monoclinic AlMgNaSe$_3$ [C2/c] was studied in r2SCAN, where its mean distance from the Se site to its first shell of neighbours equals 2.300 Å.
Within PBE, monoclinic Sc$_4$O$_3$Se$_3$ [P2/m] is found to have a mean distance from the Se site to its first shell of neighbours of 2.946 Å.
KH2PO3Se [Cm] was studied in PBEsol, where its mean distance from the Se site to its first shell of neighbours equals 2.135 Å.
Within PBEsol, monoclinic AgLiCSe$_3$ [Cc] is found to have a mean distance from the Se site to its first shell of neighbours of 1.864 Å.
Within PBEsol, monoclinic FeLi$_2$Se$_3$ [Cm] is found to have a mean distance from the Se site to its first shell of neighbours of 2.403 Å.
monoclinic SnHfGeSiSe$_8$ [P2] was studied in PBEsol, where its mean distance from the Se site to its first shell of neighbours equals 2.376 Å.
Within PBEsol, monoclinic Ti$_2$ZrHfSe$_8$ [Pm] is found to have a mean distance from the Se site to its first shell of neighbours of 2.666 Å.
Within PBEsol, HfSe2 [P21/c] is found to have a mean distance from the Se site to its first shell of neighbours of 2.710 Å.